Computed values

Q: What does rev-vdW-DF2//r²SCAN+rVV10 give for the removal of one surface atom as SiH3(g) on Si(110) bearing one H per top Si atom, following adsorption of 4.8 H per nm² (1.25 nm² supercell) (remark: not checked against measurements; a rebuilt layer, which a real surface needn't reach; an upper bound)?
A: The energy required for removal at the least strongly held site found, any ligands being taken from the surface is 2.80 eV.

Task: estimate the RPBE//r²SCAN+rVV10 result for the removal of one surface atom as Ni(g) on initially bare Ni(111), after adsorbing 6.4 S per nm² (0.62 nm² cell) (remark: not checked against measurements; an upper bound; its electronic state is in doubt).
Answer: energy required for removal at the least strongly held site found, any ligands being taken from the surface 4.77 eV